trigonal BiSrPO6 (P312, #149) (on the lattice of BaBiPO6) was studied in GGA-PBEsol, where its static εr equals 15.

Within revTPSS, triclinic Al2SeSCl2 (P-1, #2) (remark: doubtful: it includes the strain energy of another functional's geometry) is found to have an E_form of -1.2 eV atom⁻¹.

Within r²SCAN, monoclinic CsAsH2 (Cm, #8) is found to have an E_form of -0.3 eV atom⁻¹.

triclinic Au2SrSiSSe3 (P1, #1) was studied in MACE-MPA-0 (machine-learned potential), where its Voigt–Reuss–Hill shear modulus equals 6.64 GPa, its Hill-averaged Young's modulus equals 18.01 GPa, its Hill-averaged Poisson ratio equals 0.356, its longitudinal wave velocity of the polycrystalline aggregate equals 2.247 km s⁻¹, its transverse acoustic velocity vT in polycrystalline form equals 1.063 km s⁻¹ and its Debye characteristic temperature from elastic data equals 118.0 K.

rhombohedral Al2AgBa (R-3m, #166) was studied in PET-OMat-S (machine-learned potential), where its Voigt–Reuss–Hill shear modulus equals 21.50 GPa, its Hill-averaged Young's modulus equals 54.59 GPa, its elastic modulus C11 equals 89.37 GPa, its elastic modulus C12 equals 31.74 GPa, its elastic modulus C13 equals 17.19 GPa and its elastic modulus C33 equals 57.62 GPa.

monoclinic Pd3Hg2 (C2/m, #12) (on the lattice of Hg2Ag3) was studied in r²SCAN (remark: without LO-TO splitting), where its highest Γ-point phonon frequency equals 123 cm⁻¹.

Within SG4, orthorhombic HfKF5 (Immm, #71) (remark: doubtful) is found to have an electron effective mass of 2.51 m0.

Within PBEsol+DMFT, hexagonal Ni2Y2Te (P-6m2, #187) (+2% biaxial strain in the (0001) plane) is found to have a maximum long-time d-shell magnetic moment in the paramagnetic phase of 0.110 μ_B, a maximum instantaneous local moment of a d shell of 1.009 μ_B and a mass enhancement m*/m of 1.239.

Within MACE-MPA-0 (machine-learned potential), trigonal Bi4Hg3CdAs4 (P3m1, #156) (remark: doubtful: it relaxed to a cell whose proportions differ from the given one's by over 8%) is found to have a Voigt–Reuss–Hill shear modulus of 5.68 GPa, a Hill-averaged Young's modulus of 15.41 GPa, an elastic modulus C11 of 39.66 GPa, an elastic modulus C12 of 17.70 GPa, an elastic modulus C13 of 14.18 GPa and an elastic modulus C33 of 14.98 GPa.

tetragonal Al3AuAs2Se2 (P-4m2, #115) was studied in r²SCAN, where its E_form equals -0.6 eV atom⁻¹.

1T-HfS2 (P-3m1, #164) was studied in DFT-LDA, where its atomic volume equals 21 Å3/atom.

monoclinic Si2STeSe2 (Cm, #8) was studied in r2SCAN+rVV10, where its mixing energy relative to Si2SSe3 and Si2STe3 in the Cm structure equals 10.36 meV/atom.

tetragonal SnPb4S3Se2 (I4mm, #107) was studied in LAK (remark: doubtful: it includes the strain energy of another functional's geometry), where its E_form equals -0.6 eV atom⁻¹.

Within r²SCAN, monoclinic Ga2Cs2As2O (C2/m, #12) (+2.25% shear strain between [100] and [010]) is found to have a strain energy per atom of 0.999 meV/atom and a shear component of the stress tensor of 0.533 GPa.

LiCdInSe3 (Cm) was studied in r²SCAN, where its E_form equals -0.9 eV atom⁻¹.

Within PET-MAD-S 1.6 (machine-learned potential), hexagonal IrNbP (P-62m, #189) is found to have an atomic volume of 15 Å3/atom.

rhombohedral Al2GaB2N5 (R3m, #160) (-2.25% biaxial strain in the (0001) plane) was studied in GGA-PBEsol, where its εzz (z normal to the (0001) plane) equals 0.755 %.

CdI2-type HfSe2 (at 1 GPa) was studied in optB88-vdW (remark: without LO-TO splitting), where its highest Γ-point phonon frequency equals 224 cm⁻¹.

RbAgSe (P4/nmm) was studied in GGA-PBEsol, where its elastic modulus C33 equals 37.98 GPa, its elastic modulus C44 equals 10.23 GPa, its Hill-averaged Poisson ratio equals 0.294, its longitudinal wave velocity of the polycrystalline aggregate equals 2.803 km s⁻¹, its transverse acoustic velocity vT in polycrystalline form equals 1.514 km s⁻¹ and its Debye characteristic temperature from elastic data equals 167.5 K.

Within GGA-PBEsol, tetragonal PdCs2H4 (P4_2/mnm, #136) (+3.6% uniaxial strain along [001]) is found to have a minimum optical phonon frequency ω_min at the Γ point (imaginary modes negative) of 30.32 cm⁻¹, an average electronic part of the relative permittivity of 3.016, a directionally averaged long-wavelength refractive index of 1.737 and a birefringence Δn (ne − no) of 0.026.

Within r²SCAN, zinc-blende GaSb (F-43m, #216) (+3% biaxial strain in the (110) plane) is found to have a volumetric mass density of 5.269 g/cm3, a mean NN distance of 2.678 Å, a shortest center-to-vertex distance in the Ga coordination polyhedron of 2.678 Å, a distance from Ga to its farthest first-shell neighbor of 2.717 Å and an εzz (z normal to the (110) plane) of -1.323 %. In the lab, unstrained GaSb (zincblende, F-43m) shows a density of 5.614 g/cm³.

trigonal Sn2TiTaC4 (P3m1, #156) was studied in GGA-PBEsol (remark: without LO-TO splitting), where its highest Γ-point phonon frequency equals 666 cm⁻¹.

orthorhombic SnClI (Pnma, #62) was studied in r2SCAN+rVV10 (remark: without LO-TO splitting), where its highest Γ-point phonon frequency equals 223 cm⁻¹.

Within r2SCAN+D3(BJ)-ATM, rhombohedral MgSc2Se4 (R3m, #160) is found to have a static εr of 18.

Within DFT-LDA, tetragonal Ag2MgSiSe4 (I-42m, #121) (+3% uniaxial strain along [001], other dimensions held) is found to have a computed E_gap of 0.4 eV.

rhombohedral Li2CsSbBr6 (R-3, #148) was studied in WC, where its electron effective mass equals 0.76 m0.

Within PET-OMat-S+D3(BJ) (machine-learned potential), trigonal Zn2Cd6Se5Te3 (P3m1, #156) (remark: without LO-TO splitting) is found to have a highest Γ-point phonon frequency of 219 cm⁻¹.

Within HSE, Pd2Cu2Zn (I4/mmm) (on the lattice of Pd2Au2Zn) (remark: without LO-TO splitting) is found to have a highest Γ-point phonon frequency of 156 cm⁻¹.

rhombohedral Mg2Pb2S3Se (R-3m, #166) (on the lattice of Pb2Cd2S3Se) was studied in HSE, where its computed lowest direct bandgap equals 1.615 eV.

Within PET-OMAD-S (machine-learned potential), damiaoite (In2Pt) (remark: without LO-TO splitting) is found to have a highest Γ-point phonon frequency of 137 cm⁻¹.

Within PET-MAD-S 1.6 (machine-learned potential), tetragonal W3NbPt4 (I4/mmm, #139) is found to have a bulk modulus B of 266 GPa.

monoclinic V2CaO6 (C2/m, #12) was studied in GGA-PBEsol, where its Debye characteristic temperature from elastic data equals 388.3 K.